We ran hybrid DFT (HSE06) on the point defect F(i) in 1T-HfS2 [P-3m1, no. 164] and found that its nearest-neighbor F-Hf distance (charge state +1) is 2.09 Å and its nearest-neighbor F-Hf distance (charge state -1) is 2.16 Å.
We ran hybrid DFT (HSE06) on the point defect F(i) in t-HfO2 (remark: this charge state isn't settled) and found that its nearest-neighbor F-Hf distance (charge state +4) is 2.03 Å, its nearest-neighbor F-Hf distance (charge state +3) is 2.02 Å, its nearest-neighbor F-Hf distance (charge state +1) is 2.11 Å and its nearest-neighbor F-O distance (charge state -1) is 2.36 Å.